Simulation summary

When the Cr-Ni-Rh compound CrNi<sub>2</sub>Rh [Pmm2] is calculated with DFT (r2SCAN), the formation energy is 0.00 eV per atom. When NbV3O10 [P-4m2] is calculated with r2SCAN+rVV10, the mean electron effective mass is 1.60 electron masses. When the Ba-Ag-Bi compound Ba<sub>5</sub>Ag<sub>2</sub>Bi [I4/mcm] is calculated with DFT (r2SCAN), the magnetisation is 0.012 T and the spin polarisation at Fermi level is 5 %. When V<sub>2</sub>(HPO<sub>4</sub>)<sub>3</sub>(PO<sub>4</sub>) [P1] is calculated with r2SCAN+U shifted to the HSE06 gap, the refractive index at long wavelengths is 2.03, the electronic permittivity is 4.11, the refractive index at 589 nm is 2.20, the birefringence at long wavelengths is 0.152, the birefringence at 589 nm is 0.202 and the onset of direct absorption at 1 per μm is 2.39 eV. When the Zr-Ir-Pd compound Zr<sub>2</sub>IrPd [P2<sub>1</sub>/m] is calculated with DFT (r2SCAN), the resistivity times mean free path along worst axis is 17.8 ×10⁻¹⁶ Ω m². We ran DFT (r2SCAN) on the titanium niobium antimonide Ti<sub>3</sub>Nb<sub>3</sub>Sb<sub>2</sub> [R32] and found that its states at the Fermi level is 1.17 per eV per atom. We ran DFT (r2SCAN) on the Mg-In-Sn compound Mg<sub>8</sub>In<sub>3</sub>Sn<sub>2</sub> [Cmmm] and found that its mean Bader basin volume (Mg) is 8.7 Å³, its mean Bader basin volume (In) is 46.5 Å³ and its mean Bader basin volume (Sn) is 58.6 Å³. When the Zr-Mn-Ag compound Zr<sub>3</sub>Mn<sub>2</sub>Ag [P4/mmm] is calculated with DFT (r2SCAN), the nearest neighbours (Zr–Mn) is 2.90 Å and the nearest neighbours (Zr–Ag) is 3.05 Å.